Computed values

SnPbGe2Si2 (P-1) by r2SCAN meta-GGA => density 5.566 g/cm³, mean distance to the nearest neighbour 2.487 Å, lattice constant a 7.248 Å, lattice constant b 7.298 Å, lattice constant c 7.304 Å, mean distance from Sn to its 4 nearest neighbours 2.687 Å
ZrFe5O3 (P31m) by GGA-PBEsol => lowest optical phonon at the zone centre (negative if imaginary) -106.3 cm⁻¹
NbV3O10 (Pm) by r²SCAN+D3(BJ)-ATM => computed band gap 1.8 eV
HfPdIn (P6_3/mmc) by MACE-MPA-0 (machine-learned potential) => volume 19 Å³ per atom
Ta6CN5 (P-6m2) by r2SCAN meta-GGA => resistivity from phonons at 300 K (in the basal plane) 16.94 μΩ cm, resistivity from phonons at 300 K (along c) 207.1 μΩ cm, electron-phonon coupling constant λ 0.254, electrons' mean free path at 300 K 13.08 nm
ordered Cs0.5K0.5InPb (P4mm) by r2SCAN meta-GGA (remark: doubtful) => density of states within about 0.2 eV of the Fermi level 0.175 states/eV per atom
SrScGa (P4/nmm) by GGA-PBEsol => density of states within about 0.2 eV of the Fermi level 0.457 states/eV per atom, shear modulus (Hill average) 21.54 GPa, Young's modulus (Hill average) 54.80 GPa, elastic constant C11 73.84 GPa, elastic constant C12 11.08 GPa, elastic constant C13 32.60 GPa
In4Sb3Bi (P-43m), +1.5% biaxial strain in the (001) plane by LDA+SOC => lowest optical phonon at the zone centre (negative if imaginary) 31.23 cm⁻¹
NbIn2 (P4/mmm) by HSEsol (remark: without LO-TO splitting) => highest zone-center phonon 204 cm⁻¹
In2GeO (I-42d) by MACE-MPA-0 (machine-learned potential) => formation energy -0.5 eV per atom
ordered Ga0.25Al0.75Sb0.25As0.75 (Pmm2) by HSE06 hybrid DFT => formation energy -0.5 eV per atom
ordered Ge0.5Sn0.5S0.5Te0.5 (C2/m) by HISS => volume 26 Å³ per atom
MgNb2O2F8 (C2/m) by HSE06+D3(BJ) => volume 16 Å³ per atom
InGaAlAs3 (Pmm2) by r2SCAN meta-GGA => volume 25 Å³ per atom
LuPd2Ga2 (I4/mmm) by PBEsol+DMFT => largest lasting moment of a d shell in the paramagnet 0.025 μB, largest instantaneous moment of a d shell 0.752 μB, mass enhancement of the quasiparticles 1.014
Ba2CaB2S6 (C2/m) by HISS => volume 24 Å³ per atom
TiNbTa4 (F-43m), on the lattice of TiNbCr4 by HSE06 hybrid DFT (remark: without LO-TO splitting) => highest zone-center phonon 448 cm⁻¹
Ba2ZrPdO6 (Fm-3m) by DFT-LDA (remark: doubtful) => mean electronic relative permittivity 6.777, long-wavelength refractive index (mean over directions) 2.603
CaRhNiGa2 (I-4m2) by HSE06 hybrid DFT => density of states within about 0.2 eV of the Fermi level 0.332 states/eV per atom
Ca2Pt5AuAl4 (Cmmm), +0.75% uniaxial strain along [001] by GGA-PBEsol => lowest optical phonon at the zone centre (negative if imaginary) 11.13 cm⁻¹
TiMoRu3Ir3 (P4mm) by PET-OMat-S (machine-learned potential) => formation energy -0.3 eV per atom
Ta2MoSe4Te2 (P3m1), -2.4% uniaxial strain along [11-20] by rVV10 => mean transverse strain 0.516 %
Pd4Se (P-421c), -3% biaxial strain in the (001) plane, other dimensions held by GGA-PBEsol => computed band gap 0.0 eV; vs measured: unstrained Pd4Se (P-421c): band gap = 0 eV (a metal, no gap)
InGeCrF6 (P3), +1.5% uniaxial strain along [11-20], other dimensions held by r²SCAN+rVV10 => lowest optical phonon at the zone centre (negative if imaginary) 56.74 cm⁻¹